Task: estimate the HSE06 on r²SCAN geometries result for an O atom (bonded to 3 In and 1 Ga at 1.87 to 2.20 Å) in InGaZnO<sub>4</sub> quenched into the amorphous state at 270 K ps⁻¹ (defect-free quenched configuration #4) (remark: such values missed their lab check; a learned potential made the glass).
Answer: ¹⁷O quadrupole coupling constant (C_Q) -1.66 MHz